First-principles data

We ran r2SCAN+rVV10 on the etch step *GaF + HF(g) → *GaF-F + H (on 1 O), where F is shared with In (HF splitting its H-F bond; once the site has reacted with 1 HF) on bare amorphous InGaZnO4 (at a site with one Ga that starts bonded to O at 1.87, O at 1.89, O at 1.90, O at 1.94 and F at 2.20 Å, 1.16 nm² cell) (remark: one patch of a glass that a learned potential made; the reference surface relaxed to a lower form; the saddle covers only a later part of the step) and found that its Ga-F distance at the transition state (a bond that the reaction forms) is 2.51 Å and its scissile F–H bond length in the transition structure is 1.56 Å.
We ran r2SCAN+rVV10 on the etch step *GaF + HF(g) → *GaF-F + H (on 1 As) (HF splitting its H-F bond; once the site has reacted with 1 HF) on bare GaAs(110) slab (supercell cross-section 1.35 nm²) (remark: the saddle covers only a later part of the step) and found that its Ga-F distance at the transition state (a bond that the reaction forms) is 1.97 Å, its scissile F–H bond length in the transition structure is 1.29 Å and its lower limit of the transition-state imaginary vibrational frequency is 852 1/cm.